First-principles data

r²SCAN predicts that Na2Cu2(P2O7)F2 in C2/c has a density of states effective mass for electrons of 21 m0, a conduction band effective density of states N_c at 300 K of 2.5e+21 cm^-3, an energy offset of the next same-spin conduction band of 0.00 eV, a hole eff. mass of 7.5 m0, a DOS effective mass m*_DOS (holes) of 8.8 m0 and a VB effective density of states at 300 K of 6.6e+20 cm^-3.
r2SCAN+rVV10 predicts that Cs2Hg2MnCl4 in I4/mmm has a density of states effective mass for electrons of 0.73 m0, a conduction band effective density of states N_c at 300 K of 1.6e+19 cm^-3, an energy offset of the next same-spin conduction band of 1.26 eV, a hole eff. mass of 1.0 m0, a DOS effective mass m*_DOS (holes) of 1.0 m0 and a VB effective density of states at 300 K of 2.7e+19 cm^-3.
r²SCAN predicts that Y2RuO6 in P2_1/c has a density of states effective mass for electrons of 1.7 m0, a conduction band effective density of states N_c at 300 K of 5.4e+19 cm^-3, an energy offset of the next same-spin conduction band of 0.56 eV, a hole eff. mass of 8.8 m0, a DOS effective mass m*_DOS (holes) of 13 m0 and a VB effective density of states at 300 K of 1.1e+21 cm^-3.
r2SCAN+rVV10 gives Cu2Mg2(PO4)2(OH)2·5H2O in C2/c a density of states effective mass for electrons of 18 m0, a conduction band effective density of states N_c at 300 K of 1.9e+21 cm^-3, an energy offset of the next same-spin conduction band of 0.12 eV, a hole eff. mass of 26 m0, a hole effective mass parallel to the layers of 18 m0 and a DOS effective mass m*_DOS (holes) of 13 m0.
r²SCAN predicts that AgTeO3 in P2_1/m has a density of states effective mass for electrons of 2.3 m0, a conduction band effective density of states N_c at 300 K of 9e+19 cm^-3, an energy separation to the next conduction band of 0.89 eV, a hole eff. mass of 3.8 m0, a DOS effective mass m*_DOS (holes) of 5.3 m0 and a VB effective density of states at 300 K of 3e+20 cm^-3.
r2SCAN+rVV10 gives Cs2BaPb2S4 in C2/m a density of states effective mass for electrons of 0.77 m0, a conduction band effective density of states N_c at 300 K of 1.7e+19 cm^-3, an energy separation to the next conduction band of 0.71 eV, a hole eff. mass of 1.3 m0, a DOS effective mass m*_DOS (holes) of 2.9 m0 and a VB effective density of states at 300 K of 1.2e+20 cm^-3.
r2SCAN+rVV10 gives Tl3TeCl in C2/m a density of states effective mass for electrons of 0.81 m0, a conduction band effective density of states N_c at 300 K of 1.8e+19 cm^-3, an energy separation to the next conduction band of 0.18 eV, a hole eff. mass of 0.63 m0, a DOS effective mass m*_DOS (holes) of 1.3 m0 and a VB effective density of states at 300 K of 3.5e+19 cm^-3.
r2SCAN+rVV10 gives CaAcPTe in R3m a density of states effective mass for electrons of 1.1 m0, a conduction band effective density of states N_c at 300 K of 2.7e+19 cm^-3, an energy separation to the next conduction band of 2.34 eV, a hole eff. mass of 0.77 m0, a DOS effective mass m*_DOS (holes) of 1.2 m0 and a VB effective density of states at 300 K of 3.2e+19 cm^-3.
r²SCAN gives Li2BaSiO4 (lithium barium orthosilicate) in P6_3cm a density of states effective mass for electrons of 0.50 m0, a conduction band effective density of states N_c at 300 K of 8.9e+18 cm^-3, an energy separation to the next conduction band of 0.79 eV, a hole eff. mass of 3.5 m0, a DOS effective mass m*_DOS (holes) of 4.8 m0 and a VB effective density of states at 300 K of 2.7e+20 cm^-3.
r2SCAN+rVV10 predicts that Rb2ZrS4 in Pbca has a density of states effective mass for electrons of 11 m0, a conduction band effective density of states N_c at 300 K of 9.7e+20 cm^-3, an energy separation to the next conduction band of 0.00 eV, a hole eff. mass of 1.6 m0, a DOS effective mass m*_DOS (holes) of 4.3 m0 and a VB effective density of states at 300 K of 2.2e+20 cm^-3.
r2SCAN+rVV10 gives Ba2SmInS5 in Cmc2_1 a density of states effective mass for electrons of 0.36 m0, a conduction band effective density of states N_c at 300 K of 5.4e+18 cm^-3, an energy separation to the next conduction band of 0.31 eV, a hole eff. mass of 1.2 m0, a DOS effective mass m*_DOS (holes) of 1.5 m0 and a VB effective density of states at 300 K of 4.8e+19 cm^-3.
r2SCAN+rVV10 predicts that C9H12ClN in P-1 has a density of states effective mass for electrons of 14 m0, a conduction band effective density of states N_c at 300 K of 1.3e+21 cm^-3, an energy separation to the next conduction band of 0.06 eV, a hole eff. mass of 8.7 m0, a DOS effective mass m*_DOS (holes) of 9.5 m0 and a VB effective density of states at 300 K of 7.3e+20 cm^-3.